Computed values

MgSi$_{2}$B$_{12}$ (Pnma) was studied in r²SCAN, where its √⟨u_a²⟩ of Mg at 298 K equals 0.074 Å, its r.m.s. amplitude of vibration of magnesium parallel to the b axis at 298 K equals 0.125 Å, its Mg c-axis RMS displacement at 298 K equals 0.061 Å, its √⟨u_a²⟩ of Si at 298 K equals 0.053 Å, its r.m.s. amplitude of vibration of silicon parallel to the b axis at 298 K equals 0.054 Å and its Si c-axis RMS displacement at 298 K equals 0.054 Å.
Mg2InCr3S8 (R-3m) was studied in r²SCAN, where its average Mg vibrational frequency ω$_{av}$ equals 258 cm-1, its average In vibrational frequency ω$_{av}$ equals 125 cm-1, its average Cr vibrational frequency ω$_{av}$ equals 230 cm-1 and its average S vibrational frequency ω$_{av}$ equals 259 cm-1.
Mo$_{2}$SeS$_{3}$ (P$\bar{6}$m2) was studied in r²SCAN+rVV10 (remark: without LO-TO splitting), where its highest phonon wavenumber at q = 0 (without LO–TO splitting) equals 468 cm-1.
Within r²SCAN, Ba3CaTiWO9 (P63mc) is found to have an average electronic dielectric constant of 4.05.